Formula; Symmetry; Case; Theory; Density of states within about 0.4 eV of the Fermi energy [states/eV per atom]
La₅OSi₃; #193; nitrogen substitutional on oxygen (NO), on 1 of 4 sublattice sites; DFT (PBEsol); 0.690